compound & symmetry & case & functional & remark & result \\
\hline
Ta$_{5}$Ga$_{3}$ & - & thin film exposing the (100) face, ca. 10 Å thick, outermost gallium exchanged for aluminum & PBEsol & - & density of electronic states g(E) within roughly 0.2 eV on either side of the Fermi level 0.855 states/eV per atom \\
VMo & Fd$\bar{3}$m, cubic & - & r2SCAN & - & density of electronic states g(E) within roughly 0.2 eV on either side of the Fermi level 0.841 states/eV per atom; mean Fermi velocity ⟨v$_{F}$⟩ 5.330 10⁵ m/s \\
Ti$_{4}$FeNi & Cmmm, orthorhombic & - & r2SCAN+rVV10 & - & density of electronic states g(E) within roughly 0.2 eV on either side of the Fermi level 0.994 states/eV per atom \\
LaScNi$_{2}$Sn$_{2}$ & P$\bar{3}$m1, trigonal & (10$\bar{1}$0)-oriented surface, thickness t = 15.3 Å & MS0 & - & density of electronic states g(E) within roughly 0.2 eV on either side of the Fermi level 0.653 states/eV per atom \\
Zr2TiC2 & C2/m & - & PBEsol & - & density of electronic states g(E) within roughly 0.2 eV on either side of the Fermi level 0.423 states/eV per atom; polycrystalline shear modulus in the Voigt-Reuss-Hill approximation 119.5 GPa; modulus of elasticity (Hill average) 292.6 GPa; Poisson's ratio from the Hill-averaged bulk and shear moduli 0.224; speed of sound (longitudinal, polycrystalline) 7.513 km s⁻¹; isotropic aggregate V$_{S}$ 4.479 km s⁻¹ \\
Sn$_{2}$HgBi$_{2}$ & P4/mbm, tetragonal & (100)-oriented surface, thickness t = 12.9 Å & optB86b-vdW & - & density of electronic states g(E) within roughly 0.2 eV on either side of the Fermi level 0.308 states/eV per atom \\
Ni$_{4}$Zn & I4/m, tetragonal & (110)-oriented surface, thickness t = 11.8 Å & optPBE-vdW & - & density of electronic states g(E) within roughly 0.2 eV on either side of the Fermi level 1.403 states/eV per atom; spin polarization P close to the Fermi level -60.57 %; highest spin magnetic moment among all atomic sites 0.519 μ_B \\
Sc5RhAg4 & P4/mmm & - & PBEsol & doubtful & density of electronic states g(E) within roughly 0.2 eV on either side of the Fermi level 0.849 states/eV per atom \\
LaFe & R$\bar{3}$m, rhombohedral & (11$\bar{2}$0)-oriented surface, thickness t = 5.9 Å & PBEsol & - & density of electronic states g(E) within roughly 0.2 eV on either side of the Fermi level 1.117 states/eV per atom; spin polarization P close to the Fermi level -7.40 %; highest spin magnetic moment among all atomic sites 1.235 μ_B \\
Hf$_{6}$C$_{3}$N$_{2}$O & C2/m, monoclinic & (100)-oriented surface, thickness t = 6.8 Å & LDA & - & density of electronic states g(E) within roughly 0.2 eV on either side of the Fermi level 0.233 states/eV per atom \\
La$_{3}$IrSn$_{3}$Ge$_{2}$ & P$\bar{6}$2m, hexagonal & - & PBEsol & - & density of electronic states g(E) within roughly 0.2 eV on either side of the Fermi level 0.552 states/eV per atom \\
Co$_{5}$NiGa$_{6}$ & - & thin film exposing the (010) face, film thickness ~12 Å, {110}-oriented with respect to the parent cubic axes & mBEEF & - & density of electronic states g(E) within roughly 0.2 eV on either side of the Fermi level 0.462 states/eV per atom; spin polarization P close to the Fermi level -8.75 %; highest spin magnetic moment among all atomic sites 1.359 μ_B \\